We ran DFT-PBE on the Ag-Al compound Ag3Al5 (Amm2) and found that its density of states N(E) averaged over approximately E_F ± 0.2 eV is 0.344 states/eV per atom.
We ran DFT-PBE on the Pt-Hg-Pb compound PtHgPb (Imma) and found that its density of states N(E) averaged over approximately E_F ± 0.2 eV is 0.412 states/eV per atom.
When rocksalt AgF (Fm-3m) is calculated with DFT (LDA) (remark: doubtful), the density of states N(E) averaged over approximately E_F ± 0.2 eV is 0.270 states/eV per atom.
When silver tin fluoride (AgSnF6) (P-1) ((001) biaxial strain, ε_∥ = +3%, ε_⊥ = 0) is calculated with DFT (LDA), the density of states N(E) averaged over approximately E_F ± 0.2 eV is 0.613 states/eV per atom, the strain energy is 1.464 meV/atom and the direction-averaged in-plane stress σ_ip (positive for tension) is 1.336 GPa.
When a nanosheet of tin niobium selenide (SnNb2Se6) (cell parameters taken from SnNb2S6) is calculated with DFT-PBE (remark: doubtful), the density of states N(E) averaged over approximately E_F ± 0.2 eV is 0.437 states/eV per atom.
We ran DFT-PBEsol on Sc2BN3 (P-3m1) and found that its density of states N(E) averaged over approximately E_F ± 0.2 eV is 0.016 states/eV per atom.
We ran DFT-PBEsol on a sheet of AgGaSeTe and found that its density of states N(E) averaged over approximately E_F ± 0.2 eV is 0.640 states/eV per atom.
When CoAgC2 (Amm2) (on the lattice of CoAgB2) is calculated with DFT (LDA), the density of states N(E) averaged over approximately E_F ± 0.2 eV is 0.534 states/eV per atom and the average Fermi velocity is 2.885 10⁵ m/s.